Simulation summary

PBE0-D3(BJ)/SMD//B3LYP-D4 gives acid hydrolysis of the Si–O bond in the low-k organosilicate cluster model Si(CH3)3-OH by aqueous H3O⁺ (direct mechanism with no adduct intermediate, 3 additional explicit waters, etchant concentration 1 mol/L) (remark: this method missed its lab check; a structure keeps a stray imaginary mode; probably too high, as the hydronium must stay beside the bond) a Gibbs energy of the product complex relative to the separated reactants (25 °C) of 20.9 kJ/mol. r2SCAN gives an O atom (bonded to 3 In and 1 Zn; 2.84 Å from the defect) at interstitial H (charge -1; as a hydroxyl; nearest metals In at 2.5 Å, In at 2.7 Å, In at 2.8 Å, In at 2.8 Å and In at 3.1 Å) in non-crystalline In-Zn oxide of metal composition In:Zn = 1:1 (remark: not checked against measurements; a learned potential made the glass; it may ionize in a larger cell; metals trap two of the electrons, and in HSE06 such forms are almost never as stable as charge +1; without the cell's charged background, about 0.2 eV higher per unit of positive charge; with the core hole its sign may differ) an initial-state O 1s binding-energy shift (relative to its element's mean in the defect-free film) of 0.01 eV and an initial-state O 1s binding-energy shift (relative to the same atom without the defect) of -0.24 eV.